Formula & Space group & System & Method & Surface energy per unit area [J/m^2] \\
\hline
TaYB4 & Pbam & (010) surface plane & DFT-r2SCAN & 2.58 \\